First-principles data

r2SCAN+rVV10//rev-vdW-DF2 gives the reaction SiH4* → SiH3* + H* on Mo(110) precovered with 10.7 Si per nm² (1.12 nm² cell) (remark: not checked against measurements) a reaction energy for separately adsorbed reactants and products of -1.26 eV.
optB88-vdW//r2SCAN+rVV10 gives the reaction RuO4 → RuO3* + O* on (2×2)-O/Ru(0001) with 1/4 ML of O at hcp sites (cell footprint 1.01 nm²) (remark: not checked against measurements) a final-state energy with products adsorbed, relative to reactants at infinite separation of -2.97 eV.
r2SCAN on r2SCAN+rVV10 geometries gives the reaction B-N + H2 → B-H + H-N of one molecule with one B-N bond in a-BN with sp² hybridization (one bond chosen as representative, 1.44 Å long, coordination 3 N at the attacked B and 3 B at the leaving N, angles to the bond at that N 110° and 119°) (remark: the same calculation in r2SCAN+rVV10 missed its lab check on reaction energies; the glass is a bond-switching model) a ΔEr with respect to the isolated gas molecule and the empty glass host (exothermic if < 0) of 0.55 eV.
RPBE//rev-vdW-DF2 gives the bond scission of adsorbed CHCHCHCHCHC that gives CCHCHCHCHC* and H* on rhodium (111) (remark: not checked against measurements) a reaction energy for separately adsorbed reactants and products of -0.20 eV.
rev-vdW-DF2 gives SiH₂SiH₂* → 2 SiH₂* on the Si-terminated TiSi(210) surface (b < c < a) (remark: not checked against measurements) a reaction energy for separately adsorbed reactants and products of 0.38 eV.
optB88-vdW//rev-vdW-DF2 gives the formation of Si(CH₃)(OC(CF₃)(CHC(CF₃)(O)))* and CH₃* from Si(CH₃)₂(OC(CF₃)(CHC(CF₃)(O)))* on the Ir(111) slab (remark: not checked against measurements) a reaction energy for separately adsorbed reactants and products of -0.33 eV.
r2SCAN+rVV10//rev-vdW-DF2 gives the bond-breaking step that turns adsorbed CNH₂ into adsorbed CNH plus hydrogen adatom on Hf/N-terminated HfN(100) (remark: not checked against measurements; the program warned about an electronic state) a reaction energy for separately adsorbed reactants and products of -1.12 eV.
optB88-vdW//r2SCAN+rVV10 predicts that the reaction Si-H* + Ge2H6 → Si-GeH2(GeH3)* + H2 on Si(100)-(2×1) with two H per dimer, one on each dimer atom (cell footprint 1.18 nm²) (remark: not checked against measurements) has a reaction energy (from the separated reactants to the separated products, with the product in its lowest form found) of -0.57 eV.
RPBE//r2SCAN+rVV10 gives the etch step (*Ge)2(*GeH)GeH + N2O(g) → (*Ge)(*GeH)GeH-O-*Ge + N2(g) (N2O inserting O into the Ge-Ge back bond) on Ge(100)-(2×1) passivated with one H per dimer atom (two per dimer) (simulation cell with a 1.28 nm² cross-section parallel to the surface) (remark: not checked against measurements; other bonds change too) a reaction energy from the separated reactants to the separated products of -2.01 eV, an energy change from the separated reactants to the products as adsorbed, desorption not included of -1.90 eV and an E_des of the gaseous product of -0.10 eV.
rev-vdW-DF2//r2SCAN+rVV10 gives the reaction O-[C3H9Si]* + Si2Cl6 → O-Si(SiCl3)Cl2* + [C3H9Si]Cl at a full inhibitor layer of (dimethylamino)trimethylsilane (bound by SiMe3(NMe2) + H* → SiC3H9* + C2H7N; 0.7 per nm²) on methyl-functionalized amorphous SiO₂ (model of SiOCH) with 2.8 Si-CH₃/nm² and 1.4 OH/nm² (cell footprint 1.45 nm²) (remark: not checked against measurements; one patch of a glass that a learned potential made; the slab may have a lower form) a final-state energy with products adsorbed, relative to reactants at infinite separation of -0.47 eV and a reaction energy from the separated reactants to the separated products of -0.31 eV.
r2SCAN+rVV10//rev-vdW-DF2 predicts that Al(CH₃)₂Cl* → Al(CH₃)₂* + Cl* on the Al-terminated Al₃Ti(110) surface (remark: this method puts whole depositions too far uphill; an adsorbate has partly split) has a reaction energy for separately adsorbed reactants and products of -0.10 eV.
RPBE//rev-vdW-DF2 gives the surface reaction Si₂H₆(ads) + F(ads) → SiH₃SiH₂(ads) + HF(ads) on Si-terminated IrSi(011) (lattice parameters b < a < c) (remark: not checked against measurements; an adsorbate has partly split) a reaction energy for separately adsorbed reactants and products of -0.29 eV.
rev-vdW-DF2 predicts that decomposition of adsorbed AlH(CH₃)Cl to adsorbed AlHCl and adsorbed CH₃ on Al/Ir-terminated IrAl(110) (remark: this method puts whole depositions too far uphill; a bond is so stretched that an adsorbate may be little more than its pieces) has a reaction energy for separately adsorbed reactants and products of 0.08 eV.
rev-vdW-DF2 on r2SCAN+rVV10 geometries predicts that the reaction Zr-O + HF → Zr-F + H-O of one molecule with one Zr-O bond in amorphous Zr2Al2O7 (at one 2.22 Å bond picked for a low product, with the attacked Zr bonded to 7 O, and the leaving O to 3 Zr at angles of 87° and 104° to the bond) (remark: the same calculation in r2SCAN+rVV10 missed its lab check on reaction energies; a learned potential made the glass; other bonds change too; the search is unsure in glasses with a metal; the molecule splits at another bond first) has a ΔEr with respect to the isolated gas molecule and the empty glass host (exothermic if < 0) of -1.24 eV.
RPBE//rev-vdW-DF2 gives the bond-breaking step that turns adsorbed Al(C₂H₅)₂I into adsorbed Al(C₂H₅)₂ plus iodine adatom on Al/Sc-terminated Al₃Sc(111) (remark: this method puts whole depositions too far uphill; an adsorbate has partly split) a reaction energy for separately adsorbed reactants and products of -0.17 eV.
r2SCAN+rVV10//rev-vdW-DF2 predicts that *COOH → *CO + *OH on the Si-terminated (112) facet of tetragonal-phase MoSi₂ (remark: not checked against measurements) has a reaction energy for separately adsorbed reactants and products of -0.73 eV.
optB88-vdW//rev-vdW-DF2 gives the surface reaction MoCl₅* + Si* → MoCl₄* + SiCl* on the Si-terminated Mo₃Si(110) surface (remark: this method puts whole depositions too far uphill) a reaction energy for separately adsorbed reactants and products of -0.38 eV.
rev-vdW-DF2//r2SCAN+rVV10 gives the reaction H* + H* → H2(g) (recombinative desorption) at two neighbouring top atoms (Ga-H and Ga-H) on H-covered GaN(0001), strained by +3.0% in its plane (H-covered to 0.75 monolayer, 1.11 nm² periodic surface cell) (remark: not checked against measurements) an energy of reaction to the separated products of 2.12 eV, a reaction energy to the adsorbed products, before desorption of 2.00 eV and a product desorption energy of 0.13 eV.
rev-vdW-DF2 gives MoO(NH₂)* → Mo(NH₂)* + O* on the Mo/N-terminated β-Mo₂N(001) surface (remark: this method puts whole depositions too far uphill) a reaction energy for separately adsorbed reactants and products of 1.51 eV.
optB88-vdW//r2SCAN+rVV10 predicts that the reaction OH* + APTES → C9H22NO3Si* + H2O (APTES = (3-aminopropyl)triethoxysilane) on amorphous Al2O3 with 7.2 OH per nm² (1.11 nm² cell) (remark: not checked against measurements; one patch of a glass that a learned potential made; the slab has a lower form) has a final-state energy with products adsorbed, relative to reactants at infinite separation of -1.69 eV, a reaction energy from the separated reactants to the separated products of -0.75 eV and a by-product desorption energy of 0.95 eV.
r2SCAN on r2SCAN+rVV10 geometries gives the reaction Si-H + CH3OH → Si-OCH3 + H2 of one molecule with one Si-H bond in a-SiN:H ([H] = 20 at.%, cell composition Si₄₄N₆₂H₂₆) (at one Si–H bond of length 1.49 Å chosen for an energetically low product, with nearest neighbours 1 H and 3 N for the attacked atom and 1 Si for the leaving atom) (remark: the same calculation in r2SCAN+rVV10 missed its lab check on reaction energies; the glass is a bond-switching model) a reaction energy (relative to the gas-phase molecule and pristine glass, by-product in the gas phase, negative if exothermic) of -1.24 eV.
RPBE//rev-vdW-DF2 gives the reaction Hdmap* → dmap* + H* on Cu(111) (Hdmap: 1-dimethylamino-2-propanol, dmap: 1-dimethylamino-2-propoxide) (remark: not checked against measurements) a reaction energy for separately adsorbed reactants and products of 0.12 eV.
optB88-vdW//rev-vdW-DF2 gives RuH₂(PF₃)₂* → RuH(PF₃)₂* + H* on the Al-terminated RuAl(100) surface (remark: this method puts whole depositions too far uphill) a reaction energy for separately adsorbed reactants and products of 0.54 eV.
RPBE//r2SCAN+rVV10 predicts that the reaction H* + H* → H2(g) (recombinative desorption) at the two atoms of one dimer (C-H and C-H) on H-covered diamond(001)-2×1 (cell cross-section 1.01 nm² parallel to the surface) (remark: not checked against measurements) has an energy of reaction to the separated products of 3.36 eV, a reaction energy to the adsorbed products, before desorption of 3.37 eV and a product desorption energy of -0.01 eV.
optB88-vdW//r2SCAN+rVV10 gives the reaction BuSH → C4H9S* + H* (by C-H scission; BuSH = butanethiol) on NiSi(010) without adsorbates, in the Pnma convention that takes b as the shortest axis (cell footprint 1.13 nm²) (remark: not checked against measurements; the slab has a lower form) a final-state energy with products adsorbed, relative to reactants at infinite separation of -0.18 eV.
rev-vdW-DF2 gives the bond-breaking step that turns adsorbed AlH₂Cl into adsorbed AlHCl plus hydrogen adatom on Al/Rh-terminated RhAl(110) (remark: this method puts whole depositions too far uphill; a bond is so stretched that an adsorbate may be little more than its pieces) a reaction energy for separately adsorbed reactants and products of -0.17 eV.
rev-vdW-DF2 on r2SCAN+rVV10 geometries gives the reaction Hf-O + H2O → Hf-OH + H-O of one molecule with one Hf-O bond in a-Hf₂Si₂O₅N₂ (one bond chosen for a low-lying TS, d(Hf–O) = 2.21 Å, ∠Hf–O–Hf = 99° and 137° from this bond, 6 O on the attacked Hf, 3 Hf on the leaving O) (remark: the same calculation in r2SCAN+rVV10 missed its lab check on reaction energies; a learned potential made the glass; other bonds change too; the search is unsure in glasses with a metal; the attacked bond doesn't fully break) a ΔEr with respect to the isolated gas molecule and the empty glass host (exothermic if < 0) of -1.61 eV.
RPBE//rev-vdW-DF2 gives the bond scission of adsorbed HCN that gives CN* and H* on tungsten (110) (remark: not checked against measurements) a reaction energy for separately adsorbed reactants and products of -0.04 eV.
r2SCAN+rVV10//rev-vdW-DF2 gives the reaction SiH2CH3* → CH3* + SiH2* on Si-terminated C54-TiSi2(111) (remark: not checked against measurements) a reaction energy for separately adsorbed reactants and products of 0.23 eV.
ωB97M-V//r2SCAN+rVV10 with a CCSD(T) cluster correction predicts that the reaction N-H* + N-SiH2Cl* → (N)2SiH2* + HCl (later ligand exchange; following N-H* + SiH2Cl2 → N-SiH2Cl* + HCl; the grafted Si is bonded to one NH of the surface) on β-Si₃N₄(0001), surface coverage 6.0 NH₂ nm⁻² and 6.0 NH nm⁻² (cell cross-section 1.50 nm² parallel to the surface) (remark: not checked against measurements; may be largely strain; other bonds change too) has an energy of reaction to the separated products of 1.85 eV.
r2SCAN+rVV10 gives the reaction O-H* + Ru(acac)3 → O-Ru(acac)2* + Hacac (Ru(acac)3 = tris(acetylacetonato)ruthenium) on a-WO₃ with 4.1 OH/nm² (W native oxide model) (cell footprint 1.46 nm²) (remark: not checked against measurements; one patch of a glass that a learned potential made) a reaction energy from the separated reactants to the separated products of -1.28 eV.
RPBE//r2SCAN+rVV10 predicts that the etch step *Al + *NH2 + HI(g) → *Al-I + NH3(g) (HI turning NH2 into NH3) on NH₂/NH₃-terminated AlN(0001) (3:1 ratio, all topmost Al sites occupied) (computational cell spanning 1.00 nm² in the surface plane) (remark: not checked against measurements; the polar slab has an unscreened field) has a reaction energy from separated reactants to separated products at the most favorable site found of -0.17 eV and an energy of reaction from infinitely separated reactants to surface-bound products prior to desorption of 0.18 eV.